CoNi₆ (C2/m, No. 12), (100) face, 9.9 Å film by MEAM (force field) → surface energy 1.89 J/m²
BiSbBr₆ (C2, No. 5), sheet, 2 layers by r2SCAN+D3(BJ) → electron affinity 4.18 eV
AlAs, (110) film, about 14 Å thick, with P for the outermost As by HSE06 hybrid DFT → calculated smallest direct gap 2.082 eV
Ga5PAs4 (Cm), neutral Ga vacancy (site 2 of 5), 30-atom cell, from the pure elements by PET-OMat-S+D3(BJ) (machine-learned potential) → defect formation energy 2.95 eV
Ga₂S₂Te (I4₁md, No. 109) by DFT (PBEsol) → lattice constant a 7.083 Å, lattice constant c 10.16 Å
Pt₃TeSe₅ (R3, No. 146) by PBE+D3(BJ) → energy of formation -0.38 eV per atom
rutile-type NiF₂, neutral interstitial H atom, 24-atom cell, F-rich by vdW-DF-cx (remark: doubtful: it includes the strain energy of another functional's geometry) → defect formation energy 1.11 eV
BaCo2As2 (I4/mmm), (101) surface, 3.7 Å film by DFT (PBEsol) → work function 4.27 eV
MgZn₃Si₄N₈ (P1, No. 1) by PET-MAD-S 1.6 (machine-learned potential) → bulk modulus 193 GPa
KCaCO3F (P-6m2), neutral K vacancy, 28-atom cell by DFT (PBE) (remark: doubtful: the moment doesn't fit the electron count, so bands are partly filled on this k-mesh) → net spin moment of the cell 0.778 μB, largest spin moment on one atom 0.064 μB
In₆Sb₂AsP₃ (P31m, No. 157) by DFT (PBE) → shear modulus (Hill average) 23.82 GPa, Young's modulus (Hill average) 61.22 GPa, highest zone-centre vibration of the computed cell 286.1 cm⁻¹, energy of mixing from In2AsP and In2SbP in the P3m1 structure -0.362 meV/atom, Poisson's ratio (Hill average) 0.285, Vickers hardness (empirical estimate) 3.597 GPa
MgZn₄Se₃Te₂ (Cm, No. 8), substitutional As on the Se site (next to 4 Zn), 11.1% As by DFT-LDA → calculated widest gap near the Fermi level 0.999 eV, calculated gap between filled and empty levels 0.000 eV
galena (PbS) (Fm-3m) by PET-MAD-S 1.6 (machine-learned potential) → energy of formation -0.71 eV per atom [experiment: formation enthalpy -100 kJ/mol (298 K)]
ZrCo₆Ge₆ (P6/mmm, No. 191) by r2SCAN meta-GGA (remark: doubtful: it includes the strain energy of another functional's geometry) → energy of formation -0.19 eV per atom
Ge₃Si₃N₈ (P6̄, No. 174), neutral Si on the Ge site, 28-atom cell by r2SCAN meta-GGA → mean outward shift of the defect site's first shell of neighbours -0.082 Å, largest shift of a host atom 0.089 Å
Hf₂CN (P4/mmm, No. 123) by r2SCAN meta-GGA (remark: doubtful: it includes the strain energy of another functional's geometry) → energy of mixing from HfN and HfC in the Fm-3m structure -74.74 meV/atom